Computed values

compound	space group	functional	bulk elastic modulus [GPa]
LaAuSb₂	P4/nmm	PET-MAD, Reuss's bound at 300 K, on a structure that the potential relaxed and DFT didn't	60
HfFeNi4	F-43m	r2SCAN	198